silicon dangling bond back-bonded to three oxygen atoms near the interface of SiO₂ with Si₀.₇₅Ge₀.₂₅(110) coherently strained to Si, 4.3 Å into the amorphous SiO2 from interface 2, total charge 0, reaction: Si-H + HF → Si-F + H2 | r²SCAN+rVV10 (remark: one path at one site in one model; not checked against measurements) | Ea (forward): 1.55 eV